First-principles data

DFT (PBEsol) predicts that GaAlInScO6 (space group R3) has a mixing enthalpy with respect to R3 ScInGa2O6 and R3 ScInAl2O6 of -1.401 meV atom⁻¹.